Simulation summary

scission of surface-bound RuH(PF₂)₂(PF₃)₂ into surface-bound RuH(PF₂)₂(PF₃) and PF₃ on Ru(0001) | rev-vdW-DF2 (remark: the barrier may be far too high, as the path may not begin at the reactant's lowest pose; the path may not begin at the reactant's pose) | breaking Ru-P bond distance at the TS 2.72 Å | abs(ν_imag) at the TS, rigid slab 14 1/cm | net atomic Bader charges summed over the adsorbate in the transition state -0.60 e | change in forward activation energy on including zero-point energy -0.04 eV
RuH₂(PF₃)₄* → RuH₂(PF₃)₃* + PF₃* step on ruthenium/silicon-terminated CsCl-type RuSi(110) | rev-vdW-DF2 | breaking Ru-P bond distance at the TS 2.96 Å | abs(ν_imag) at the TS, rigid slab 63 1/cm | net atomic Bader charges summed over the adsorbate in the transition state -0.30 e | change in forward activation energy on including zero-point energy -0.01 eV